[r²SCAN] LiAg (R-3m): bulk modulus = 46 GPa
[GGA-PBEsol] BaScAlB2O7 (R3): bulk modulus = 82 GPa
[MACE-MPA-0 (machine-learned potential)] ZrVS4 (Pc): bulk modulus = 84 GPa
[SevenNet-l3i5 (machine-learned potential)] Ba3Mg2ZnB3O9F3 (R3): bulk modulus = 79 GPa
[MACE-MPA-0+D3(BJ) (machine-learned potential)] Sb2STe2 (R3m): bulk modulus = 47 GPa
[r²SCAN] GaAl3As4 (Pm): bulk modulus = 76 GPa
[PET-MAD-S 1.6 (machine-learned potential)] CdZnW2O8 (P2): bulk modulus = 134 GPa
[GGA-PBEsol] InGa2Al2As5 (R3m): bulk modulus = 68 GPa
[GGA-PBE] Cs2Li2Br3Cl (P4mm): bulk modulus = 15 GPa
[GGA-PBEsol] Ca6AsNSb2 (Fm-3m): bulk modulus = 49 GPa
[PET-OMat-S (machine-learned potential)] Ca3GeN (Pm-3m): bulk modulus = 53 GPa
[MACE-MPA-0+D3(BJ) (machine-learned potential)] ScCu2InO4 (C2/m): bulk modulus = 130 GPa
[GGA-PBE] Cd3ZnTe2Se2 (Cmm2): bulk modulus = 42 GPa
[EAM (force field)] Ni2Al5 (R-3m): bulk modulus = 116 GPa
[rigid-ion Morse (force field)] SnGeSi2O8 (P1): bulk modulus = 3 GPa
[MACE-MPA-0 (machine-learned potential)] Al8C4S3O (R3m): bulk modulus = 89 GPa
[GFN1-xTB (tight binding)] In3P2As (I-4m2): bulk modulus = 63 GPa
[rVV10] GeBi2S2Te2 (R3m): bulk modulus = 34 GPa
[SevenNet-0 (machine-learned potential)] Sc8AlGaN10 (P-1): bulk modulus = 206 GPa
[GGA-PBEsol] InAl2P3 (P3m1): bulk modulus = 79 GPa
[MACE-MPA-0 (machine-learned potential)] MgZnO2 (P-4m2): bulk modulus = 120 GPa
[PET-MAD-S 1.6 (machine-learned potential)] LiCuClBr (P3m1): bulk modulus = 38 GPa
[MACE-MPA-0 (machine-learned potential)] Hf2ZrGeSi2N8 (C2): bulk modulus = 159 GPa
[SevenNet-l3i5 (machine-learned potential)] byströmite (magnesium antimonate): bulk modulus = 161 GPa